Computed values

At the scalar-relativistic Hartree-Fock level, an isolated neutral Tc–La atom pair (most stable electronic state found, E = 0 for the dissociated atoms) (remark: not checked against measurements) shows an interaction energy (0.35 Å apart) of 8996.5 eV, an interaction energy (0.4 Å apart) of 6211.7 eV, an interaction energy (0.45 Å apart) of 4480.4 eV, an interaction energy (0.5 Å apart) of 3317.8 eV, an interaction energy (0.6 Å apart) of 1879.4 eV and an interaction energy (0.7 Å apart) of 1087.6 eV. At the scalar-relativistic MP2 level, an isolated neutral K–As atom pair (most stable electronic state found, E = 0 for the dissociated atoms) (remark: not checked against measurements) shows an interaction energy (0.4 Å apart) of 2247.5 eV, an interaction energy (0.45 Å apart) of 1648.1 eV, an interaction energy (0.5 Å apart) of 1188.6 eV, an interaction energy (0.6 Å apart) of 652.1 eV, an interaction energy (0.7 Å apart) of 393.2 eV and an interaction energy (0.8 Å apart) of 254.6 eV. At the scalar-relativistic CCSD(T) level, an isolated neutral C–S atom pair (most stable electronic state found, E = 0 for the dissociated atoms) (remark: not checked against measurements) shows an interaction energy (0.35 Å apart) of 703.6 eV, an interaction energy (0.4 Å apart) of 499.4 eV, an interaction energy (0.45 Å apart) of 364.4 eV, an interaction energy (0.5 Å apart) of 273.1 eV, an interaction energy (0.6 Å apart) of 165.0 eV and an interaction energy (0.7 Å apart) of 106.2 eV. At the scalar-relativistic r2SCAN level, an isolated pair of neutral C and Al atoms (lowest electronic state found, relative to the separate atoms) (remark: not checked against measurements) shows an interaction energy (1.3 Å apart) of 4.200 eV, an interaction energy (1.4 Å apart) of 1.138 eV, an interaction energy (1.5 Å apart) of -0.735 eV and an interaction energy (1.6 Å apart) of -2.109 eV. At the scalar-relativistic PBE0 level, an isolated pair of neutral Zn and Pb atoms (lowest electronic state found, relative to the separate atoms) (remark: not checked against measurements; lacks spin-orbit coupling, which matters here) shows an interaction energy (1.8 Å apart) of 5.723 eV, an interaction energy (2 Å apart) of 1.922 eV, an interaction energy (2.2 Å apart) of 0.261 eV and an interaction energy (2.4 Å apart) of -0.410 eV. At the scalar-relativistic r2SCAN level, an isolated neutral Y–Hf atom pair (most stable electronic state found, E = 0 for the dissociated atoms) (remark: not checked against measurements; lacks spin-orbit coupling, which matters here) shows an interaction energy (1.8 Å apart) of 4.954 eV, an interaction energy (2 Å apart) of 0.775 eV, an interaction energy (2.2 Å apart) of -0.897 eV and an interaction energy (2.4 Å apart) of -1.419 eV. At the scalar-relativistic Hartree-Fock level, an isolated neutral Ne–Ag atom pair (most stable electronic state found, E = 0 for the dissociated atoms) (remark: not checked against measurements) shows an interaction energy (0.5 Å apart) of 933.5 eV, an interaction energy (0.6 Å apart) of 521.7 eV, an interaction energy (0.7 Å apart) of 310.7 eV, an interaction energy (0.8 Å apart) of 192.8 eV, an interaction energy (0.9 Å apart) of 123.2 eV and an interaction energy (1 Å apart) of 80.29 eV. At the scalar-relativistic Hartree-Fock level, an isolated pair of neutral Cl and Ti atoms (lowest electronic state found, relative to the separate atoms) (remark: not checked against measurements) shows an interaction energy (1.1 Å apart) of 53.72 eV, an interaction energy (1.2 Å apart) of 36.80 eV, an interaction energy (1.3 Å apart) of 24.40 eV, an interaction energy (1.4 Å apart) of 15.80 eV, an interaction energy (1.5 Å apart) of 9.687 eV and an interaction energy (1.6 Å apart) of 5.312 eV. According to scalar-relativistic LDA, an isolated pair of neutral Ni and Ta atoms (lowest electronic state found, relative to the separate atoms) (remark: not checked against measurements) has an interaction energy (0.8 Å apart) of 387.4 eV and an interaction energy (0.9 Å apart) of 221.4 eV. According to scalar-relativistic LDA, an isolated neutral Rh–Pd atom pair (most stable electronic state found, E = 0 for the dissociated atoms) (remark: not checked against measurements) has an interaction energy (0.35 Å apart) of 8216.9 eV, an interaction energy (0.4 Å apart) of 5623.7 eV, an interaction energy (0.45 Å apart) of 4005.4 eV, an interaction energy (0.5 Å apart) of 2950.9 eV, an interaction energy (0.6 Å apart) of 1680.8 eV and an interaction energy (0.7 Å apart) of 967.8 eV. At the scalar-relativistic MP2 level, an isolated neutral S–Ar atom pair (most stable electronic state found, E = 0 for the dissociated atoms) (remark: not checked against measurements) shows an interaction energy (2.2 Å apart) of 1.428 eV, an interaction energy (2.4 Å apart) of 0.826 eV, an interaction energy (2.6 Å apart) of 0.401 eV, an interaction energy (2.8 Å apart) of 0.180 eV, an interaction energy (3 Å apart) of 0.069 eV and an interaction energy (3.25 Å apart) of 0.008 eV. At the scalar-relativistic r2SCAN level, an isolated neutral K–Y atom pair (most stable electronic state found, E = 0 for the dissociated atoms) (remark: not checked against measurements) shows an interaction energy (0.25 Å apart) of 8046.0 eV, an interaction energy (0.3 Å apart) of 5285.2 eV, an interaction energy (0.35 Å apart) of 3686.3 eV, an interaction energy (0.4 Å apart) of 2598.6 eV, an interaction energy (0.45 Å apart) of 1843.3 eV and an interaction energy (0.5 Å apart) of 1348.5 eV. At the scalar-relativistic Hartree-Fock level, an isolated pair of neutral Ni and As atoms (lowest electronic state found, relative to the separate atoms) (remark: not checked against measurements) shows an interaction energy (2 Å apart) of 1.699 eV. At the scalar-relativistic PBE0 level, an isolated neutral Al–Ca atom pair (most stable electronic state found, E = 0 for the dissociated atoms) (remark: not checked against measurements) shows an interaction energy (0.45 Å apart) of 854.2 eV, an interaction energy (0.5 Å apart) of 631.4 eV, an interaction energy (0.6 Å apart) of 371.6 eV, an interaction energy (0.7 Å apart) of 238.7 eV, an interaction energy (0.8 Å apart) of 164.1 eV and an interaction energy (0.9 Å apart) of 115.3 eV. At the scalar-relativistic PBE0 level, an isolated neutral F–Rb atom pair (most stable electronic state found, E = 0 for the dissociated atoms) (remark: not checked against measurements) shows an interaction energy (1.6 Å apart) of -0.166 eV and an interaction energy (1.8 Å apart) of -3.245 eV. At the scalar-relativistic ωB97M-V level, an isolated neutral C–Cr atom pair (most stable electronic state found, E = 0 for the dissociated atoms) (remark: not checked against measurements) shows an interaction energy (0.8 Å apart) of 54.70 eV, an interaction energy (0.9 Å apart) of 28.93 eV, an interaction energy (1 Å apart) of 14.60 eV, an interaction energy (1.1 Å apart) of 6.496 eV, an interaction energy (1.2 Å apart) of 1.849 eV and an interaction energy (1.3 Å apart) of -0.734 eV.